HSE12 predicts that ordered Sn0.5Ge2.5Pb (R3m, rhombohedral) has a density of states within about 0.2 eV of the Fermi level of 0.219 states/eV per atom.
DFT-LDA gives Hf2Mo2CN3 (P4/mmm, tetragonal) a density of states within about 0.2 eV of the Fermi level of 0.535 states/eV per atom.
mBJ gives TiSi2C3 (I-4m2, tetragonal) (+0.75% uniaxial strain along [001]) a calculated band gap of 1.69 eV.
HISS gives GdCuMnGe2 (I-4m2, tetragonal) (remark: without LO-TO splitting) a highest zone-center phonon frequency of 257 cm-1.
vdW-DF2 gives Ti5Si (R32, rhombohedral) a density of states within about 0.2 eV of the Fermi level of 1.044 states/eV per atom.
HSE06 hybrid DFT gives TiAlB4 (P6/mmm, hexagonal) (1 + 1 superlattice) (remark: doubtful: it includes the strain energy of another functional's geometry) a formation energy of -0.53 eV/atom.
HSE06 hybrid DFT predicts that CsYSSe (R3m) (on the lattice of CsScSSe) has a calculated smallest direct gap of 3.252 eV.
DFT (PBEsol) predicts that Na2PbSb2 (Ibam, orthorhombic) has a formation energy of -0.10 eV/atom.
DD-RSH-CAM predicts that CaCdOSe (P6_3mc, hexagonal) has a calculated band gap of 2.75 eV.
HSE06 hybrid DFT predicts that Ni2CrS4 (I-42m, tetragonal) (remark: doubtful: it includes the strain energy of another functional's geometry) has a formation energy of -0.26 eV/atom.
DFT (PBEsol) gives ordered Cd0.5Zn0.5Se (R3m, rhombohedral) (+2% biaxial strain in the (0001) plane) a volume of 25.8 Å³/atom.
r2SCAN meta-GGA gives CN (Pnnm) (-4.5% biaxial strain in the (010) plane) an energy relative to the unstrained cell of 87.34 meV/atom and a mean in-plane stress, positive in tension of -53.39 GPa.